Simulation summary

monoclinic La5AsS5 in C2/m, #12 by r²SCAN+rVV10 -> ωp 3.25 eV, rms Fermi velocity ⟨v_F²⟩^(1/2) 5.94 ×10⁵ m/s, figure of merit ρ0λ 28.5 ×10⁻¹⁶ Ω m², smallest principal plasma frequency 2.68 eV, highest plasma frequency ωp in any direction 3.67 eV, ρ0λ along the best axis 23.1 ×10⁻¹⁶ Ω m²
orthorhombic vanadium cobalt boride VCoB in Cmcm, #63 by r²SCAN -> ωp 4.29 eV, rms Fermi velocity ⟨v_F²⟩^(1/2) 3.28 ×10⁵ m/s, figure of merit ρ0λ 9.74 ×10⁻¹⁶ Ω m², smallest principal plasma frequency 3.59 eV, highest plasma frequency ωp in any direction 4.64 eV, ρ0λ along the best axis 8.38 ×10⁻¹⁶ Ω m²
tetragonal magnesium palladium platinum boride MgPdPt2B in P4/mmm, #123 by r²SCAN -> ωp 4.32 eV, rms Fermi velocity ⟨v_F²⟩^(1/2) 4.57 ×10⁵ m/s, figure of merit ρ0λ 14.1 ×10⁻¹⁶ Ω m², smallest principal plasma frequency 4.15 eV, highest plasma frequency ωp in any direction 4.64 eV, ρ0λ along the best axis 13.0 ×10⁻¹⁶ Ω m²
orthorhombic zirconium rhodium phosphide Zr3Rh4P4 in Immm, #71 by r²SCAN -> ωp 2.05 eV, rms Fermi velocity ⟨v_F²⟩^(1/2) 2.41 ×10⁵ m/s, figure of merit ρ0λ 32.4 ×10⁻¹⁶ Ω m², smallest principal plasma frequency 1.32 eV, highest plasma frequency ωp in any direction 2.40 eV, ρ0λ along the best axis 23.0 ×10⁻¹⁶ Ω m²
monoclinic niobium molybdenum telluride Nb2MoTe6 in C2/m, #12 by r²SCAN+rVV10 -> ωp 1.47 eV, rms Fermi velocity ⟨v_F²⟩^(1/2) 2.72 ×10⁵ m/s, figure of merit ρ0λ 67.4 ×10⁻¹⁶ Ω m², smallest principal plasma frequency 0.90 eV, highest plasma frequency ωp in any direction 2.03 eV, ρ0λ along the best axis 38.4 ×10⁻¹⁶ Ω m²
Ti3TaIr12 in P4/mmm by r²SCAN -> ωp 5.28 eV, rms Fermi velocity ⟨v_F²⟩^(1/2) 5.30 ×10⁵ m/s, figure of merit ρ0λ 10.0 ×10⁻¹⁶ Ω m², smallest principal plasma frequency 4.89 eV, highest plasma frequency ωp in any direction 5.46 eV, ρ0λ along the best axis 9.30 ×10⁻¹⁶ Ω m²
tetragonal lanthanum palladium germanide LaPd2Ge3 in I4/mmm, #139 by r²SCAN -> ωp 4.24 eV, rms Fermi velocity ⟨v_F²⟩^(1/2) 5.44 ×10⁵ m/s, figure of merit ρ0λ 15.7 ×10⁻¹⁶ Ω m², smallest principal plasma frequency 2.59 eV, highest plasma frequency ωp in any direction 4.86 eV, ρ0λ along the best axis 12.1 ×10⁻¹⁶ Ω m²
orthorhombic intermetallic Ag3Sn in Imm2, #44 by r²SCAN -> ωp 7.12 eV, rms Fermi velocity ⟨v_F²⟩^(1/2) 11.5 ×10⁵ m/s, figure of merit ρ0λ 11.9 ×10⁻¹⁶ Ω m², smallest principal plasma frequency 6.85 eV, highest plasma frequency ωp in any direction 7.35 eV, ρ0λ along the best axis 11.0 ×10⁻¹⁶ Ω m²
La4RuTe3 in P2/c by r²SCAN+rVV10 -> ωp 0.87 eV, rms Fermi velocity ⟨v_F²⟩^(1/2) 2.00 ×10⁵ m/s, figure of merit ρ0λ 141 ×10⁻¹⁶ Ω m², smallest principal plasma frequency 0.66 eV, highest plasma frequency ωp in any direction 1.17 eV, ρ0λ along the best axis 81.6 ×10⁻¹⁶ Ω m²
orthorhombic intermetallic ScZn2 in Imma, #74 by r²SCAN -> ωp 4.61 eV, rms Fermi velocity ⟨v_F²⟩^(1/2) 5.33 ×10⁵ m/s, figure of merit ρ0λ 12.9 ×10⁻¹⁶ Ω m², smallest principal plasma frequency 4.03 eV, highest plasma frequency ωp in any direction 4.97 eV, ρ0λ along the best axis 11.0 ×10⁻¹⁶ Ω m²
tetragonal intermetallic Sr2Zn3Ga5 in P-4m2, #115 by r²SCAN -> ωp 5.54 eV, rms Fermi velocity ⟨v_F²⟩^(1/2) 8.89 ×10⁵ m/s, figure of merit ρ0λ 14.8 ×10⁻¹⁶ Ω m², smallest principal plasma frequency 4.03 eV, highest plasma frequency ωp in any direction 6.16 eV, ρ0λ along the best axis 12.0 ×10⁻¹⁶ Ω m²
monoclinic zirconium selenide Zr2Se3 in C2/m, #12 by r²SCAN -> ωp 3.65 eV, rms Fermi velocity ⟨v_F²⟩^(1/2) 4.90 ×10⁵ m/s, figure of merit ρ0λ 19.3 ×10⁻¹⁶ Ω m², smallest principal plasma frequency 2.84 eV, highest plasma frequency ωp in any direction 4.02 eV, ρ0λ along the best axis 16.8 ×10⁻¹⁶ Ω m²
Ba2Ga4AlGe3 in P-4m2 by r²SCAN -> ωp 4.66 eV, rms Fermi velocity ⟨v_F²⟩^(1/2) 7.58 ×10⁵ m/s, figure of merit ρ0λ 20.0 ×10⁻¹⁶ Ω m², smallest principal plasma frequency 1.39 eV, highest plasma frequency ωp in any direction 5.62 eV, ρ0λ along the best axis 14.2 ×10⁻¹⁶ Ω m²
monoclinic intermetallic BaMg3Au in P2_1/m, #11 by r²SCAN -> ωp 3.73 eV, rms Fermi velocity ⟨v_F²⟩^(1/2) 5.60 ×10⁵ m/s, figure of merit ρ0λ 21.1 ×10⁻¹⁶ Ω m², smallest principal plasma frequency 3.56 eV, highest plasma frequency ωp in any direction 3.94 eV, ρ0λ along the best axis 19.9 ×10⁻¹⁶ Ω m²
hexagonal Cu3SeS in P6_3mc, #186 by r²SCAN -> ωp 3.39 eV, rms Fermi velocity ⟨v_F²⟩^(1/2) 3.60 ×10⁵ m/s, figure of merit ρ0λ 15.9 ×10⁻¹⁶ Ω m², smallest principal plasma frequency 3.13 eV, highest plasma frequency ωp in any direction 3.51 eV, ρ0λ along the best axis 14.6 ×10⁻¹⁶ Ω m²
tetragonal CaCuBN in P4/nmm, #129 by r²SCAN -> ωp 4.23 eV, rms Fermi velocity ⟨v_F²⟩^(1/2) 6.04 ×10⁵ m/s, figure of merit ρ0λ 17.4 ×10⁻¹⁶ Ω m², smallest principal plasma frequency 2.09 eV, highest plasma frequency ωp in any direction 4.96 eV, ρ0λ along the best axis 12.9 ×10⁻¹⁶ Ω m²